{"formula": "gallium zinc oxide (amorphous, 2 Ga per 1 Zn)", "case": "Ga atom (neighbours O at 1.84, 1.84, 1.84 and 1.92 Å; nearest metal Ga at 3.03 Å; 4.82 Å from the defect) at an O vacancy (charge +1; the missing O was bonded to 2 Ga and 1 Zn; nearest metals Ga at 1.7 Å, Ga at 1.8 Å, Zn at 2.1 Å, Zn at 3.1 Å and Ga at 3.3 Å)", "xc": "HSE06 on r2SCAN geometries", "remark": "not checked against measurements; a learned potential made the glass; this method's Ga and In couplings were 30 to 70% too small in two measured radicals; the isotropic part lacks core polarization; this form is never the stable one in HSE06", "⁶⁹Ga isotropic hyperfine coupling constant [MHz]": 77.7, "principal hyperfine parameter Aii(⁶⁹Ga), smallest by absolute value [MHz]": 75.7, "principal ⁶⁹Ga HFCC (middle in magnitude) [MHz]": 76.0, "largest-magnitude principal value of the ⁶⁹Ga hyperfine tensor [MHz]": 81.2}
{"formula": "gallium zinc oxide (amorphous, 5 Ga per 1 Zn)", "case": "Ga atom (neighbours O at 1.86, 1.92, 1.92, 1.94 and 2.03 Å; nearest metal Ga at 2.83 Å; 7.41 Å from the defect) at an O vacancy (charge +1; the missing O was bonded to 4 Ga; nearest metals Ga at 1.8 Å, Ga at 2.0 Å, Ga at 2.2 Å, Ga at 2.4 Å and Ga at 3.0 Å)", "xc": "HSE06 on r2SCAN geometries", "remark": "not checked against measurements; a learned potential made the glass; this method's Ga and In couplings were 30 to 70% too small in two measured radicals; the isotropic part lacks core polarization; this form is never the stable one in HSE06", "⁶⁹Ga isotropic hyperfine coupling constant [MHz]": 57.9, "principal hyperfine parameter Aii(⁶⁹Ga), smallest by absolute value [MHz]": 56.0, "principal ⁶⁹Ga HFCC (middle in magnitude) [MHz]": 56.3, "largest-magnitude principal value of the ⁶⁹Ga hyperfine tensor [MHz]": 61.5}
{"formula": "indium gallium oxide (amorphous, 1 In per 5 Ga)", "case": "Ga atom (neighbours O at 1.90, 1.91, 1.97, 2.00 and 2.03 Å; H at 2.02 Å; nearest metal Ga at 2.81 Å; 1.86 Å from the defect) at an O vacancy holding one H (charge 0; as H on metal; the missing O was bonded to 3 Ga; nearest metals Ga at 1.9 Å, Ga at 1.9 Å, Ga at 2.5 Å, Ga at 3.3 Å and Ga at 3.5 Å)", "xc": "HSE06 on r2SCAN geometries", "remark": "not checked against measurements; a learned potential made the glass; this method's Ga and In couplings were 30 to 70% too small in two measured radicals; the isotropic part lacks core polarization; this form is never the stable one in HSE06", "⁶⁹Ga isotropic hyperfine coupling constant [MHz]": 77.1, "principal hyperfine parameter Aii(⁶⁹Ga), smallest by absolute value [MHz]": 73.3, "principal ⁶⁹Ga HFCC (middle in magnitude) [MHz]": 73.5, "largest-magnitude principal value of the ⁶⁹Ga hyperfine tensor [MHz]": 84.4}
{"formula": "amorphous InGaZnO₄", "case": "Ga atom (neighbours O at 1.77, 1.83 and 1.88 Å; nearest metal In at 2.85 Å; 2.5 Å from the defect) at an O vacancy holding one H (charge 0; as H on metal; the missing O was bonded to 1 In, 1 Ga and 2 Zn; nearest metals Zn at 2.0 Å, Zn at 2.0 Å, Ga at 2.5 Å, In at 2.6 Å and Ga at 3.3 Å)", "xc": "HSE06 on r2SCAN geometries", "remark": "not checked against measurements; a learned potential made the glass; this method's Ga and In couplings were 30 to 70% too small in two measured radicals; the isotropic part lacks core polarization; this form is never the stable one in HSE06", "⁶⁹Ga isotropic hyperfine coupling constant [MHz]": 405, "principal hyperfine parameter Aii(⁶⁹Ga), smallest by absolute value [MHz]": 362, "principal ⁶⁹Ga HFCC (middle in magnitude) [MHz]": 365, "largest-magnitude principal value of the ⁶⁹Ga hyperfine tensor [MHz]": 487}
{"formula": "gallium zinc oxide (amorphous, 1 Ga per 1 Zn)", "case": "Ga atom (neighbours O at 1.79, 1.84, 1.87 and 1.89 Å; nearest metal Zn at 2.80 Å; 6.04 Å from the defect) at an O vacancy holding one H (charge 0; as H on metal; the missing O was bonded to 1 Ga and 3 Zn; nearest metals Zn at 1.7 Å, Zn at 2.0 Å, Ga at 2.2 Å, Zn at 2.7 Å and Zn at 3.0 Å)", "xc": "HSE06 on r2SCAN geometries", "remark": "not checked against measurements; a learned potential made the glass; it may ionize in a larger cell; this method's Ga and In couplings were 30 to 70% too small in two measured radicals; the isotropic part lacks core polarization; this form is never the stable one in HSE06", "⁶⁹Ga isotropic hyperfine coupling constant [MHz]": 76.4, "principal hyperfine parameter Aii(⁶⁹Ga), smallest by absolute value [MHz]": 74.5, "principal ⁶⁹Ga HFCC (middle in magnitude) [MHz]": 74.8, "largest-magnitude principal value of the ⁶⁹Ga hyperfine tensor [MHz]": 80.0}
{"formula": "amorphous In-Ga-Zn oxide (In:Ga:Zn = 1:3:6)", "case": "Ga atom (neighbours O at 1.83, 1.86 and 1.92 Å; H at 1.59 Å; nearest metal Zn at 3.02 Å; 1.59 Å from the defect) at an O vacancy holding one H (charge 0; as H on metal; the missing O was bonded to 2 Ga and 2 Zn; nearest metals Ga at 1.8 Å, Ga at 2.1 Å, Zn at 2.5 Å, Zn at 2.9 Å and Zn at 2.9 Å)", "xc": "LAK on r2SCAN geometries", "remark": "not checked against measurements; a learned potential made the glass; the isotropic part lacks core polarization; this form is never the stable one in HSE06", "⁶⁹Ga isotropic hyperfine coupling constant [MHz]": 209, "principal hyperfine parameter Aii(⁶⁹Ga), smallest by absolute value [MHz]": 200, "principal ⁶⁹Ga HFCC (middle in magnitude) [MHz]": 200, "largest-magnitude principal value of the ⁶⁹Ga hyperfine tensor [MHz]": 229}
{"formula": "amorphous 3:2:1 indium-gallium-zinc oxide", "case": "Ga atom (neighbours O at 1.92, 1.92, 1.93, 1.94 and 2.02 Å; nearest metal Zn at 3.11 Å; 4.55 Å from the defect) at an O vacancy with one H 2.8 Å away (charge 0; as H on metal; the missing O was bonded to 1 In, 1 Ga and 2 Zn; the metals nearest to the vacant site are Ga at 2.0 Å, In at 2.0 Å, Zn at 2.2 Å, Zn at 2.5 Å and In at 3.6 Å)", "xc": "LAK on r2SCAN geometries", "remark": "not checked against measurements; a learned potential made the glass; it may ionize in a larger cell; the isotropic part lacks core polarization; this form is never the stable one in HSE06", "⁶⁹Ga isotropic hyperfine coupling constant [MHz]": 104, "principal hyperfine parameter Aii(⁶⁹Ga), smallest by absolute value [MHz]": 100, "principal ⁶⁹Ga HFCC (middle in magnitude) [MHz]": 100, "largest-magnitude principal value of the ⁶⁹Ga hyperfine tensor [MHz]": 113}
{"formula": "amorphous In-Ga oxide (In:Ga = 3:1)", "case": "Ga atom (neighbours O at 1.82, 1.82 and 1.95 Å; nearest metal In at 3.05 Å; 1.74 Å from the defect) with the most spin in its sphere at an O vacancy (charge +1; the missing O was bonded to 2 In and 1 Ga; nearest metals Ga at 1.7 Å, In at 2.3 Å, In at 2.4 Å, In at 3.1 Å and Ga at 3.5 Å)", "xc": "HSE06 on r2SCAN geometries", "remark": "not checked against measurements; a learned potential made the glass; this method's Ga and In couplings were 30 to 70% too small in two measured radicals; the isotropic part lacks core polarization; this form is never the stable one in HSE06", "⁶⁹Ga isotropic hyperfine coupling constant [MHz]": 1750, "principal hyperfine parameter Aii(⁶⁹Ga), smallest by absolute value [MHz]": 1679, "principal ⁶⁹Ga HFCC (middle in magnitude) [MHz]": 1681, "largest-magnitude principal value of the ⁶⁹Ga hyperfine tensor [MHz]": 1890}